Simulation summary

We ran HSE06 on Sn substituting for Bi (3-fold site) in Bi2Te2S (P-1) (1 in 12) and found that its theoretical gap between filled and empty levels is 0.000 eV. We ran r2SCAN on a neutral As interstitial in Ga3NPAs (P3m1) (36-atom cell, from the pure elements) (remark: doubtful: the cells may differ in a second way, such as a distortion that only some of them made, so their differences needn't come from the stated change) and found that its formation energy is -0.10 eV. When Ti4AlSiN2 (P-6m2) is calculated with LDA, the density of states within about 0.2 eV of the Fermi level is 0.463 states/eV per atom. When In at the Ge position (site 2 of 7) in Y4Ge7 (P21) (substitution level 1/28) is calculated with HSE06, the substitution energy is 0.63 eV. When a neutral vacant Sb site (site 1 of 3) in In2GaAl3Sb6 (P-4m2) (24-atom simulation cell) is calculated with r2SCAN, the mean outward shift of the defect site's first shell of neighbours is -0.255 Å and the largest shift of a host atom is 0.947 Å. When BaPt4Si4 (I4/m) is calculated with vdW-DF, the density of states within about 0.4 eV of the Fermi level is 0.284 states/eV per atom. We ran HSE06 on ZrTi2Ir2RhIn3 (Amm2) and found that its energy of mixing from Zr3Ir2RhIn3 and Ti3Ir2RhIn3 in the P-62m structure is 13.73 meV/atom. We ran TM on Zr2Ti3Ir (R-3m) and found that its density of states within about 0.4 eV of the Fermi level is 1.161 states/eV per atom. When N at the C position in TiTaC2 (I41/amd) (substitution level 1/16) is calculated with r2SCAN-L (remark: doubtful: it includes the strain energy of another functional's geometry), the substitution energy is -1.37 eV. We ran r2SCAN on a neutral Ga-on-In antisite defect (site 3 of 3) in ordered In0.375Ga0.625As (Pm) (32-atom simulation cell) and found that its mean outward shift of the defect site's first shell of neighbours is -0.118 Å and its largest shift of a host atom is 0.145 Å. We ran HSE06 on the (110) surface of CaYPt2 (P4/mmm) (12.2 Å film) (remark: doubtful: it includes the strain energy of another functional's geometry) and found that its surface energy is 0.98 J/m2. When Ca2HFBr2 (P-4m2) is calculated with r2SCAN+D3(BJ), the shear modulus (Hill average) is 21.70 GPa, the Young's modulus (Hill average) is 52.53 GPa, the elastic constant C11 is 96.69 GPa, the elastic constant C12 is 18.24 GPa, the elastic constant C13 is 21.29 GPa and the elastic constant C33 is 22.99 GPa. We ran r2SCAN on Au substituting for Cu in Zr2CuS4 (I41/amd) (1 in 4) and found that its substitution energy is 1.10 eV. When a neutral S interstitial in MgGd3AlS7 (P63) (24-atom simulation cell) is calculated with r2SCAN, the net spin moment of the cell is 42 μB and the largest spin moment on one atom is 7.006 μB. When Mg at the Cr position (site 1 of 2) in ScVCr2O6 (R3) (substitution level 1/8) is calculated with HISS, the theoretical gap between filled and empty levels is 1.570 eV, the net spin moment of the cell is 14 μB and the largest spin moment on one atom is 2.611 μB. We ran r2SCAN+rVV10 on Ag at the Cu position in Y2CuAl3 (P3m1) (substitution level 1/4) and found that its density of states within about 0.4 eV of the Fermi level is 0.448 states/eV per atom.